DFT results

the aqueous cleavage of the Si-O bond of Si(CH3)(OH)2-OSiH3 (a cluster model of a low-k organosilicate) by water (helped by H2SO4), 3 further explicit waters, etchant at 1 mol/L, its parts already together, an alternative to the lowest path found, associative path
functional: ωB97M-V/C-PCM//B3LYP-D4
remark: this method missed its lab check
Δ‡G at 25 °C (greatest increase from the reactants or any preceding local minimum): 75.5 kJ mol⁻¹

aqueous cleavage of the Al-O bond of [AlF2(H2O)3-OH2]⁺ by water, 3 further explicit waters, in pure water, water exchange
functional: ωB97M-V/SMD//B3LYP-D4
remark: this method missed its lab check; ωB97M-V's barriers on metals are below measured ones
Δ‡G at 25 °C (greatest increase from the reactants or any preceding local minimum): 32.0 kJ mol⁻¹
base-10 logarithm of the per-bond Eyring rate (s⁻¹) in neat water at 25 °C: 7.2